With LAK, we obtain for Cu4Zn2SiGeS8 (Amm2) (remark: doubtful: it includes the strain energy of another functional's geometry) a mixing energy relative to Cu2ZnGeS4 and Cu2ZnSiS4 in the I-42m structure of 1.416 meV atom⁻¹.